## beta-niobium subnitride(10-11) surface
r2SCAN results
electron work function: 3.38 eV

## Tm2V2O7 (P-1)
r2SCAN+U results
remark: 4f moments left out; the magnetic order is undecided
maximum on-site magnetic moment: 1.24 Bohr magnetons
volume magnetization μ_0M: 0.15 T
energy change from FM to the most stable non-FM ordering: 1 meV per magnetic atom

## Mo5O12 (R-3c)
r2SCAN+U results
V/N: 18.9 Å3/atom

## NbCuAu7In (Cm), (113) surface
r2SCAN results
remark: on the second side of (113), with the saddle 0.29 eV below the gas
r2SCAN E_act for surface dissociation of H2 (gas-phase initial state): 0 eV

## GaIn4SbAs4(110) surface (I-4)
r2SCAN results
surface formation energy: 0.66 J/m2

## CsLa8AlTi3Ta8O40 (P-1)
r2SCAN results
density: 5.95 g/cc
ΔE vs. competing phases: 105 meV/atom
cohesive energy: 7.07 eV atom⁻¹

## MgS (F-43m)
r2SCANh results
calculated band gap: 4.73 eV

## WCS (P63mc)
HSE06 results
net magnetic moment μ: 0.00 μB per atom

## EuZn7Ni8C32N32 (I-42m)
r2SCAN results
enthalpy of formation: 0.14 eV atom⁻¹

## GaCo2Y (Fm-3m)
r2SCAN results
V/N: 15.4 Å3/atom

## NaSr23MnW7N32 (Cm)
r2SCANh results
calculated band gap: 2.02 eV

## SnCu6O8 (Fm-3m)
r2SCAN+U results
enthalpy of formation: -0.99 eV atom⁻¹

## NiMo2O7 (P-1)
r2SCAN+U+rVV10 results
enthalpy of formation: -1.76 eV atom⁻¹

## Al3SbTe3 (C222_1)
derived from a search for surface states (r2SCAN+rVV10) results
surface band gap as a percentage of the bulk gap at the semi-local level: 78 %

## Ba6SbO16As3 (R3m)
r2SCAN results
net magnetic moment μ: 0.00 μB per atom

## Cu2MgSiTe4 (Pc), carriers: holes
HSE06 with spin-orbit coupling where it matters, averaged at 300 K, over all directions results
avg. m_h* at the HSE06 level: 0.45 mₑ

## RbK2Pt8 (P63/mmc)
r2SCAN results
compression modulus: 122 GPa

## ordered K1.5Li2.5Bi (P-3m1)
PBEsol results
V/N: 33.6 Å3/atom

## beryllium telluride (P6_3mc), interstitial hydrogen atom
the study of a defect (r2SCAN, against HSE06's band edges) results
defect formation energy E_f (E_F at midgap, most favorable chemical potentials): 1.70 eV

## GaRhBa2 (R3m)
r2SCAN+rVV10 results
remark: the magnetic order is undecided
net magnetic moment μ: 0.10 μB per atom

## Ru2SrGe2(001) surface (I4/mmm)
r2SCAN results
surface formation energy: 1.02 J/m2

## Al2BeSiAs4 (I-42m)
r2SCAN results
net magnetic moment μ: 0.00 μB per atom

## Re4W2NbTa3(103) surface (I4/mmm)
r2SCAN results
surface formation energy: 3.68 J/m2

## Au3Re3W5Ti4 (I4mm)
r2SCAN results
V/N: 15.9 Å3/atom

## ZnIr (P-6m2)
r2SCAN results
enthalpy of formation: -0.22 eV atom⁻¹

## Sc2Ni6O9 (P-31m)
r2SCAN+U results
enthalpy of formation: -1.98 eV atom⁻¹

## Ga6AgSr (P4/mmm)
r2SCAN results
calculated band gap: 0.00 eV

## GaCuK2As2 (Ibam)
r2SCAN+rVV10 results
density: 3.89 g/cc
ΔE vs. competing phases: 68 meV/atom
cohesive energy: 2.96 eV atom⁻¹

## Ir3TiPb4O14 (R-3m)
r2SCAN results
net magnetic moment μ: 0.00 μB per atom

## Nb4Tl2O11 (C2/c)
HSE06 results
calculated direct band gap: 2.68 eV
calculated band gap with SOC: 2.44 eV

## Ba11As4Se5 (C2), neutral selenium vacancy defect
r2SCAN results
M_tot(with vacancy) − M_tot(pristine): 0.00 Bohr magnetons

## CaFe4As2O24S4 (Fddd)
r2SCAN+rVV10 results
shear modulus of elasticity: 44 GPa
Young's modulus of elasticity: 114 GPa